DFT results

tetragonal BeCo2Si [P4/mmm, no. 123] / HSE12s / elastic constant C13 134.9 GPa / elastic constant C33 480.3 GPa / elastic constant C44 168.5 GPa / Poisson's ratio (Hill average) 0.236 / longitudinal speed of sound in a polycrystal 8.172 km/s / transverse speed of sound in a polycrystal 4.803 km/s
orthorhombic ordered Mg0.75Cd0.25O [Cmmm, no. 65] / HSE / shear modulus (Hill average) 96.88 GPa / Young's modulus (Hill average) 241.6 GPa / Poisson's ratio (Hill average) 0.247 / longitudinal speed of sound in a polycrystal 7.579 km/s / transverse speed of sound in a polycrystal 4.396 km/s / elastic Debye temperature 667.0 K
HfTiS2Se2 [P-3m1] / HSE06+D3(BJ) (remark: doubtful) / computed band gap 0.2 eV
orthorhombic YAg3Al2 [Cmmm, no. 65] / r²SCAN / volume 19 Å³/atom